Crystal & Space group & System & Functional & Result \\
\hline
rhombohedral LiHP2O6 & No. 155 & - & GGA-PBEsol & lattice constant a 4.446 Å; lattice constant c 11.82 Å; density 4.085 g/cm³; mean distance to the nearest neighbour 1.643 Å \\
Pb3HgSe4 & R-3m & - & r²SCAN & lattice constant a 4.305 Å; lattice constant c 41.71 Å; density 8.468 g/cm³; mean distance to the nearest neighbour 3.015 Å \\
cubic ordered Sc0.25Ga0.75N & No. 221 & - & GGA-PBE & lattice constant a 4.357 Å; density 6.226 g/cm³; mean distance to the nearest neighbour 2.179 Å \\
orthorhombic InCuOTe & No. 25 & at 2 GPa & GGA-PBEsol & lattice constant a 3.811 Å; lattice constant b 3.979 Å; lattice constant c 5.232 Å; density 6.739 g/cm³; mean distance to the nearest neighbour 2.216 Å; shortest distance from Te to its first shell of neighbours 2.515 Å \\